DFT results

rhombohedral Pt$_3$Ag$_2$ (10$\bar{1}$1) (R$\bar{3}$m, No. 166), d$_{slab}$ = 9.6 Å; PBEsol; calculated bandgap energy 0.0 eV
Ag2Cu3In (P3m1), neutral Cu vacancy (site 3 of 6), 48-atom cell; r2SCAN; density of states N(E) averaged over approximately E$_F$ ± 0.4 eV 0.310 states/eV per atom
monoclinic Mg$_4$CdHg$_5$S$_2$Se$_8$ (Pm, No. 6); r2SCAN; hole effective mass (harmonic mean over directions) 0.199 m0; median optical transition energy E$_{med}$ 4.571 eV; energy relative to the composition-weighted average of Mg$_2$Cd$_3$SSe$_4$ and Mg$_2$Hg$_3$SSe$_4$ in their R3m forms 0.882 meV atom⁻¹
BeInAlSe4 (I-4), neutral Al-on-In antisite, 56-atom cell; HSE06; calculated largest spacing between adjacent energy levels near the Fermi level 2.583 eV; calculated gap between the highest occupied and lowest unoccupied levels 2.583 eV